DFT results

Q: What does DFT-PBEsol give for Ca2TaNO3 in Cmcm?
A: The cell volume per atom is 13.5 Å3/atom.